DFT results

Crystal  Space group  Method  Remark  Mixing energy relative to Sn2GeSi3N8 and Hf2GeSi3N8 in the Pm structure [meV atom⁻¹]
SnHfGeSi3N8  #6  PET-OMAD-S (machine-learned potential)  doubtful: the cell and its end members may not have kept one structure  7.909